Simulation summary

We ran HSE06 ΔSCF on r2SCAN+rVV10 geometries on a surface Hf atom (bonded to 5 O and N, and to F of the adsorbate; 1.1 Å below the adsorbate-free surface's top heavy atom) beside reacted XeF2 (split into Xe (with no bond to the surface) and 2 × F (on Hf)) on aminated m-HfO2(001) (3.8 μ-NH2 nm⁻², 3.8 μ-OH nm⁻²) (coverage 0.95 × 10¹⁴ cm⁻²) (remark: its lab check passed, but had no case like this; the surface is metastable, as it has a lower form; its calibration, in a metal, may not carry over; other products may be lower; less sure for a transition metal in a compound) and found that its BE(Hf 4f7/2) relative to E_vac of the surface prior to adsorption (single-line experimental calibration) is 20.59 eV.